Compound, Symmetry, Case, Method, Remark, Result
gas-phase ion-pair formation e⁻ + tBuSH → tBu⁺ + SH⁻ + e⁻, -, parent molecule: tert-butanethiol, ωB97M-V//ωB97X-D3(BJ), not checked against measurements, thermodynamic threshold (T = 0 K) 7.39 eV
anatase-phase TiO₂ in which 1 In and 1 Sb replace Ti atoms in a cell of 8 formula units, -, "stress-free P1 cell, most stable atomic arrangement found, axes from the ideal anatase lattice (a ≤ b), evaluated for a single domain at 0 K with strain clamped", DFT (LDA), "the same calculation in r2SCAN+rVV10 missed its lab check; the cell is polar, so this may be a frozen ferroelectric's response", mean zero-frequency dielectric permittivity ε(0) 73.8; static k-value in the a direction 149; ε_b(0) 51.0; total (ionic + electronic) dielectric constant in the c direction 21.8
the reaction TaNCl2* → TaCl2* + N* on N-terminated ε-TaN(10-11), -, -, RPBE//rev-vdW-DF2, this method puts whole depositions too far uphill, reaction energy with each species adsorbed separately 1.06 eV
an O vacancy near the interface of amorphous Al2O3 on amorphous InGaZnO4, -, "6.4 Å into the amorphous InGaZnO4 from interface 1, at a site bonded to 2 In + 2 Zn, Fermi level at the VBM of amorphous InGaZnO4, against O2 molecules", DFT (r2SCAN), one site in one model; not checked against measurements, E_form(q = 0) 3.24 eV
a-In-Ga-O (cation ratio In:Ga = 3:1), -, "O atom (bonded to 4 In; 2.75 Å from the defect) at an O vacancy (charge +2; the missing O was bonded to 4 In; nearest metals In at 2.4 Å, In at 2.5 Å, In at 2.6 Å, In at 3.1 Å and In at 3.2 Å)", HSE06 on r²SCAN geometries, such values missed their lab check; a learned potential made the glass; includes a lasting rearrangement of the glass, ¹⁷O C_Q 3.58 MHz
tungsten silicide, -, "[11̄0]-oriented step edge on the (110) face, C11b structure, unreconstructed, one layer high, from the vicinal (1 1 -1) surface with terraces 7.8 Å wide, lowest-energy edge termination in PBEsol at midway chemical potentials, whose least coordinated atom is Si with 5 neighbours, with 1 more Si atom per period than the crystal and its terraces would have, for the Si atom with 5 neighbours within 3.13 Å", DFT-PBEsol, -, displacement Δz from the ideal bulk site along the outward normal of the vicinal surface -0.19 Å; average relative bond-length change Δd/d_bulk -1.5 %
"SiH(NMe2)3 adsorbed on Ru(0001), with a quarter layer of O in hcp hollows (2×2)", -, "coverage 0.99 per nm², reacted: split into SiC6H18N3 (on O) and H (on Ru), 1 Si-H bond opened", r²SCAN+rVV10, not checked against measurements; other products may be lower, "reaction energy for chemisorption from the gas, with reaction at the surface (negative = exothermic) -3.11 eV"
"dried amorphous SiO2, with strained, exposed Si and 1.4 free OH per nm²", -, "reaction MoO2Cl2 → MoO2Cl2* (in which the surface's O-Si bond parts) at a full inhibitor layer of aniline (bound by aniline → C6H6N* + H*; 1.4 per nm²), 1.45 nm² cell", optB88-vdW//r²SCAN+rVV10, not checked against measurements; one patch of a glass that a learned potential made; the slab has a lower form, E_TS relative to the separated reactants -0.13 eV; activation barrier from the adsorbed state 0.65 eV; E(adsorbed products) − E(separated reactants) -1.23 eV
β-ZrF₄ (1̄11) surface, -, "reaction ZrCl2* + F* + SiCl4(g) → ZrCl3* + SiFCl3(g) at a top Zr atom (originally bonded to 6 F), surface unit cell of 1.80 nm²", RPBE//r²SCAN+rVV10, not checked against measurements; a state may be metastable, reaction energy of ligand uptake 0.16 eV
ZnInGaO4, R3m, "Fe on In's site, ordered model, charge +2, 3 unpaired electrons", DFT (r2SCAN), -, Fe self-force constant along the softest principal axis 17.5 eV/Å²; middle eigenvalue of the on-site force-constant matrix of Fe 22.7 eV/Å²; on-site spring constant k_max of iron in the direction of greatest stiffness 22.7 eV/Å²
"the aqueous cleavage of the Si-O bond of SiF-O at a corner of the cage Si4O6, whose other corners bear H (a cluster model of SiO2) by acid hydrolysis with H3O⁺", -, "3 further explicit waters, etchant at 1 mol/L, associative path", ωB97M-V/SMD//B3LYP-D4, "this method missed its lab check; probably too high, as the hydronium must stay beside the bond", ΔE_elec of the adduct intermediate Int3 vs. separated reactants -22.7 kJ/mol; electronic energy of TS4 (Si–O bond cleavage) relative to the separated reactants -12.1 kJ/mol; ΔE_elec of the product complex vs. separated reactants -93.0 kJ/mol
ruthenium monoaluminide, Pm3̄m, "freestanding [110]-oriented nanowire, 0.57 nm in diameter,, wire stoichiometry Al₄Ru₄, 8 atoms in the 1D unit cell, temperature 300 K, axial current flow", PBEsol + non-self-consistent spin-orbit coupling on rescaled r²SCAN geometries, "not checked against measurements; functionals differ widely on its moments; its moments gain little, and may vanish with more k-points; very sensitive to the Fermi level; run without spin, though it may be magnetic", Sharvin conductance 2.04 G₀; area-specific ballistic conductance G_bal/A 0.630 ×10¹⁵ S/m²; ballistic conductance per unit area relative to bulk 0.472; conductivity normalised by its bulk value at the same constant τ 0.155
tetragonal HfO₂ (P42/nmc) whose cation sites are 3.12% Al and 3.12% Gd and whose O sites are 1.56% vacant for charge compensation, -, "zero stress, one Hf₃₀AlGdO₆₃ special quasirandom structure (SQS)", r²SCAN+rVV10, "the tetragonal cell is distorted, and is tetragonal only on average", "ECN of Al 4.0; d_mean(Al), bond length 1.773 Å; ECN of Hf 6.6; d_mean(Hf), bond length 2.130 Å; ECN of Gd 7.5; d_mean(Gd), bond length 2.339 Å"
gas-phase reaction Ti(OMe)4 + SiH4 → TiH(OMe)3 + SiH3(OMe), -, -, PBE0-D3(BJ), -, "size of the imaginary frequency along the reaction coordinate at the transition state 219 cm⁻¹; length of the Si-H bond being cleaved at the first-order saddle point 1.620 Å; length of the Ti-O bond being cleaved at the first-order saddle point 1.984 Å; d_TS(Ti-H), forming bond 1.943 Å; d_TS(O-Si), forming bond 1.839 Å"
the Si-terminated fluorite CoSi2(111) / 11.4 C atoms per nm² / Si-terminated fluorite CoSi2(111) junction, -, "listed from the bottom up, close-packed rows parallel, the two leads aligned", PBEsol + Landauer transport, the same calculation in r2SCAN missed its lab check on sharp joins of pure metals; an idealized interface; a lower structure may exist, specific resistance (resistance × area) 2.65 fΩ m²; mean reflection coefficient for electrons 68.9 %; areal Landauer conductance 0.2602 ×10¹⁵ S/m²
pair of neutral Rb and In atoms in vacuum, -, "pair energy minus the sum of the isolated-atom energies, lowest state found", scalar-relativistic CCSD(T), not checked against measurements, potential energy of interaction with the atoms 0.9 Å apart 344.3 eV; potential energy of interaction with the atoms 1 Å apart 218.6 eV; potential energy of interaction with the atoms 1.1 Å apart 143.7 eV; potential energy of interaction with the atoms 1.2 Å apart 97.27 eV; potential energy of interaction with the atoms 1.3 Å apart 67.13 eV; potential energy of interaction with the atoms 1.4 Å apart 46.92 eV
the reaction CH3OH* → CH3O* + H* on Al-terminated γ-TiAl(110), -, -, rev-vdW-DF2, -, "transition-state O–H bond length for the bond being broken 1.28 Å; absolute value of the transition-state imaginary frequency, frozen slab 1222 cm⁻¹; net Bader charge on the adsorbate in the activated complex -0.78 e; ΔE_ZPE‡ for the forward reaction -0.20 eV"
niobium monoarsenide, I4₁md, "substrate-free layer, 0.69 nm thick, parallel to the (100) plane, thickness: 4 atomic layers, top-side adsorbate: ordered H at 2.4 atoms/nm², temperature: 300 K, transport direction: [001]", PBEsol + non-self-consistent spin-orbit coupling on rescaled r²SCAN geometries, not checked against measurements; a slightly lower magnetic state may exist, Sharvin conductance per width G_Sh/W at a Fermi-level offset of -0.2 eV 0.955 G₀/nm; Sharvin conductance per width G_Sh/W at a Fermi-level offset of -0.1 eV 1.68 G₀/nm; Sharvin conductance per width G_Sh/W at a Fermi-level offset of +0.1 eV 2.62 G₀/nm; Sharvin conductance per width G_Sh/W at a Fermi-level offset of +0.2 eV 1.93 G₀/nm
sellaite (magnesium difluoride), -, point defect Si_F, r²SCAN with HSE06 band edges, an unsure finite-size correction; such peaks were too low in GaN, emission peak energy for radiative hole capture in charge state +2 2.51 eV
the reaction Rh(cyclo[CH2CHCHCHCHCH])* → Rh* + cyclo[CH2CHCHCHCHCH]* on Rh(211), -, -, harmonic transition-state theory on r²SCAN+rVV10//rev-vdW-DF2, the same calculation in rev-vdW-DF2 missed its lab check on barriers; the slab's lower magnetic state isn't used, "log10 of the forward rate constant in s⁻¹ at 200 °C 6.0; log10 of the forward rate constant in s⁻¹ at 300 °C 7.2; log10 of the forward rate constant in s⁻¹ at 400 °C 8.0; log10 of the site-normalized backward rate constant in s⁻¹ at unit coverages, 300 °C 8.1"
"(Zn, Zr)-codoped w-Al₀.₇₅Sc₀.₂₅N with Zn on 4.17% and Zr on 4.17% of cation sites", -, "zero stress, one Al₃₂Sc₁₂Zr₂Zn₂N₄₈ special quasirandom structure (SQS)", r²SCAN+rVV10, this method missed its lab check, ε_xx^∞ (x ⊥ c) 5.03; out-of-plane optical dielectric constant (parallel to c) 5.28
SiO₂-covered Si(001) (model #2), -, "Si atom (bonded to 1 O at 1.64 Å, 1 H at 1.65 Å and 2 Si at 2.33 to 2.35 Å; bonded to the added H; 2.8 Å into the Si from the interface) at an O vacancy with added H (charge +1; 1.3 Å into the Si from the interface) in a stack", hybrid DFT (HSE06), one small model of the interface, ground-state intrinsic atomic orbital (IAO) charge on the silicon atom 0.78 e
amorphous In-Ga-Zn oxide (In:Ga:Zn = 1:1:2), -, "O atom (bonded to 2 In and 1 Ga; 3.72 Å from the defect) at interstitial H (charge +1; as a hydroxyl; nearest metals Ga at 2.4 Å, Zn at 2.5 Å, Zn at 2.6 Å, Zn at 2.8 Å and Ga at 2.9 Å)", HSE06 on r²SCAN geometries, "such values missed their lab check; a learned potential made the glass; the sign means little, as η is near 1", ¹⁷O C_Q 4.27 MHz
layered hexagonal (held flat) GaN with Sb on 4.17% of the cation sites, -, "stress-free, one quasi-random Ga46Sb2N48 cell", DFT (LDA), not checked against measurements, energy relative to the wurtzite-type (B4) structure 482.6 meV per formula unit
gas-phase dissociative electron attachment e⁻ + ZnCl(dmp) → Zn(dmp) + Cl⁻, -, dmp: 3-dimethylaminopropyl, ωB97M-V//ωB97X-D3(BJ), not checked against measurements, thermodynamic threshold (T = 0 K) 1.36 eV
2H-MoSe₂ (space group P63/mmc) doped with 2.0×10²¹ cm⁻³ niobium occupying 12.5% of the molybdenum sites, -, "bulk layered material, ordered neutral dopants, lattice constants fixed at pristine r2SCAN+rVV10 values, SOC neglected", r²SCAN on r²SCAN+rVV10 geometries, the same calculation in HSE06 missed its lab check, "optical effective mass m*_opt (undoped host, rigid bands, same hole concentration) 1.05 m_0; unscreened intraband plasma energy ħω_p of the dopant-free host with the Fermi level rigidly shifted to the same hole density 1.63 eV"
amorphous In-Zn oxide (In:Zn = 1:5), -, "O atom (bonded to 2 In and 1 Zn; 3.09 Å from the defect) at an O vacancy (charge 0; the missing O was bonded to 3 In and 2 Zn; nearest metals In at 1.5 Å, Zn at 2.2 Å, Zn at 2.3 Å, In at 2.6 Å and In at 2.6 Å)", DFT (r2SCAN), "such values missed their lab check; a learned potential made the glass; the sign means little, as η is near 1", ¹⁷O C_Q 4.89 MHz; electric-field-gradient (EFG) asymmetry η 0.91
gaseous HfCl3I, -, name: trichloroiodohafnium, binary-encounter-Bethe (BEB) theory on Hartree-Fock orbitals with an ωB97M-V threshold, not checked against measurements; Hartree-Fock's electronic state may differ from DFT's, peak electron-impact TICS 17.3 Å²; electron energy at the ionization cross section maximum 66 eV
"fluorinated monoclinic ZrO2(-111), with 18.0 F per nm²", -, "ligand transfer F* + BCl3 → Cl* + BFCl2, which hands Cl to a top Zr atom (originally bonded to 5 F and 3 O), 1.33 nm² cell", rev-vdW-DF2//r²SCAN+rVV10, "not checked against measurements; includes a rearrangement after desorption; the starting site has a lower form; the surface is metastable, as it has a lower form", desorption energy (E_des) of the gas-phase product -0.37 eV
individual Co adatom on the (2×1) reconstruction of Si(100) with all dimer atoms singly H-terminated, -, -, transition-state theory on PBEsol with r²SCAN+rVV10's prefactor, "the same calculation in r2SCAN+rVV10 missed its lab check on barriers; it lies within the top layers, so is no ordinary adatom", per-path rate constant for hopping in the lowest-barrier direction at 25 °C 3.8e-19 s⁻¹; per-path rate constant for hopping in the lowest-barrier direction at 100 °C 8.5e-13 s⁻¹; per-path rate constant for hopping in the lowest-barrier direction at 250 °C 1.5e-05 s⁻¹; per-path rate constant for hopping in the lowest-barrier direction at 400 °C 0.16 s⁻¹
O₂ as a molecular interstitial in an amorphous oxide with cation composition Ga:Zn = 2:1, -, "at the edge of a void, where it stays an S = 1 O₂ molecule at net charge 0, neither O attached to a metal atom", hybrid DFT (HSE06), "a learned potential made the glass; not checked against measurements, and a related check on crystals missed; one site in one model", defect correlation energy U_eff -0.17 eV
pair of neutral Sb and Ba atoms in vacuum, -, "pair energy minus the sum of the isolated-atom energies, lowest state found", scalar-relativistic ωB97M-V, not checked against measurements, potential energy of interaction with the atoms 2.4 Å apart 0.437 eV; potential energy of interaction with the atoms 2.6 Å apart -0.715 eV